Computed values

GaInO₄Zn in R3m, #160, vanadium-on-Zn substitution, ordered approximant, 1e20 defects/cc, each with charge +3, excl. free-carrier scattering, directional avg. by r²SCAN + T-matrix and Boltzmann transport (remark: this method missed its lab check on dopants that give free carriers; the real, disordered material conducts heat much less well) -> lattice thermal conductivity κ_L at 300 K in the mass-only approximation for defect scattering 24.5 W m-1 K-1